Compound & Case & Functional & Remark & Net s spin on the atom (in its PAW sphere) [electrons] & Net p spin on the atom (in its PAW sphere) [electrons] & Net d spin on the atom (in its PAW sphere) [electrons] \\
\hline
amorphous-phase InGaZnO4 & In atom (neighbours O at 2.12, 2.12, 2.13, 2.14 and 2.22 Å; nearest metal Zn at 3.12 Å; 5.06 Å from the defect) at an O vacancy holding one H (charge 0; as H on metal; the missing O was bonded to 2 In, 1 Ga and 1 Zn; nearest metals In at 1.9 Å, In at 2.1 Å, Zn at 2.2 Å, Ga at 3.3 Å and Ga at 3.4 Å) & r2SCAN & a learned potential made the glass; it may ionize in a larger cell; this form is never the stable one in HSE06 & 0.004 & 0.000 & 0.000 \\